## SnSi4CGe4 (Cm), neutral Ge vacancy (site 4 of 4), 30-atom cell, from the pure elements
SevenNet-0 (machine-learned potential) results
formation energy: 1.28 eV

## InAlAsSb (P222<sub>1</sub>), neutral aluminum monovacancy, 32-atom cell, from the pure elements
DFT (PBE) results
formation energy: 2.59 eV